First-principles data

substitutional In on an Hf site near the amorphous HfO2/amorphous InGa3Zn2O8 interface, z = 1.4 Å into a-HfO2 (z = 0 at interface 2), bonding neighbors: 6 O by DFT-HSE06 (remark: one site in one model; shallow levels aren't counted) -> stable charge with the Fermi level at the VBM of amorphous InGa3Zn2O8 1 e, stable charge with the Fermi level at the CBM of amorphous InGa3Zn2O8 -1 e